Formula; Space group; System; Method; Remark; Result
BiIn; No. 59; (010) surface, 14.1 Å thick; DFT-PBEsol; doubtful; N(E) within ~0.2 eV of EF 0.548 states/eV per atom
Zn₂NiRh; No. 225; (110) surface, 8.2 Å thick; DFT (LDA); -; N(E) within ~0.2 eV of EF 0.538 states/eV per atom
Hf5MoRu4; P4/mmm; (101) surface, 9.5 Å film; r2SCAN+SOC; -; N(E) within ~0.2 eV of EF 0.544 states/eV per atom
WC-type RuB; -; -; DFT-HSE06; -; "N(E) within ~0.2 eV of EF 0.207 states/eV per atom; avg. Fermi velocity vF 8.579 10⁵ m/s"
GaCuPd; No. 107; (100) surface, 7.7 Å thick; DFT (LDA); -; N(E) within ~0.2 eV of EF 0.512 states/eV per atom
MoW₄Ta₃; No. 123; (110) surface, 6.8 Å thick; DFT-PBEsol; doubtful; N(E) within ~0.2 eV of EF 0.918 states/eV per atom
Al₃MnY₃Ge₂; No. 189; -; HISS; not the ground state; "N(E) within ~0.2 eV of EF 0.331 states/eV per atom; near-EF spin polarization 11.27 %; max. atomic spin moment ms 3.967 μ_B"
Ag₄Pd₃; No. 71; -; MS-PBEl; -; N(E) within ~0.2 eV of EF 0.368 states/eV per atom
AlY₆Sb₂; No. 189; (101̄0) surface, 14.1 Å thick; DFT-r2SCAN; -; N(E) within ~0.2 eV of EF 1.138 states/eV per atom
211 MAX phase AlHf₂C; -; (101̄0) surface, 5.6 Å thick; DFT-HSE06; -; N(E) within ~0.2 eV of EF 0.598 states/eV per atom
Al₂Ca₄N; -; slab cut parallel to the (110) plane, approximately 8 Å thick, indexed in the unit cell of the ordered structure; HSE12s; -; N(E) within ~0.2 eV of EF 0.339 states/eV per atom
SnGa₈; No. 139; -; DFT (LDA); -; N(E) within ~0.2 eV of EF 0.373 states/eV per atom
CuAu₄; No. 139; (001) surface, 9.7 Å thick; EV93; -; N(E) within ~0.2 eV of EF 0.271 states/eV per atom
In₂Au₄MgCa; No. 166; (112̄0) surface, 11.9 Å thick; DFT-HSE06; -; N(E) within ~0.2 eV of EF 0.279 states/eV per atom
Pd₃Ca₂; No. 127; (100) surface, 7.0 Å thick; DFT-HSE06; -; N(E) within ~0.2 eV of EF 0.292 states/eV per atom
Sn₄Al; -; slab cut parallel to the (001) plane, roughly 13 Å in thickness, outermost Sn sites occupied by Ge; DFT-HSE06; -; N(E) within ~0.2 eV of EF 0.399 states/eV per atom
AlTi₈; No. 139; (001) surface, 3.9 Å thick; DFT-PBEsol; -; N(E) within ~0.2 eV of EF 1.183 states/eV per atom
Nb₂HfSe₆; No. 12; nanosheet, layer count 2; HISS; -; N(E) within ~0.2 eV of EF 0.351 states/eV per atom
AlZnLa; No. 62; (100) surface, 11.5 Å thick; HISS; -; N(E) within ~0.2 eV of EF 0.473 states/eV per atom
RuCo3; P-6m2; (11-20) surface, 5.1 Å film; optPBE-vdW; -; "N(E) within ~0.2 eV of EF 1.401 states/eV per atom; near-EF spin polarization -29.93 %; max. atomic spin moment ms 1.816 μ_B"
CaAu2GaAl; -; (100) film, about 8 Å thick, with In for the outermost Al; MS-B86bl; -; N(E) within ~0.2 eV of EF 0.531 states/eV per atom
HfSeTe; No. 8; -; DFT (LDA); -; N(E) within ~0.2 eV of EF 0.183 states/eV per atom
InZnLaCa; -; slab cut parallel to the (110) plane, roughly 8 Å in thickness, outermost Ca sites occupied by Ba; GAM; doubtful; N(E) within ~0.2 eV of EF 0.833 states/eV per atom
SrLa2Sn2; P4/mbm; -; DFT-HSE06; -; N(E) within ~0.2 eV of EF 0.381 states/eV per atom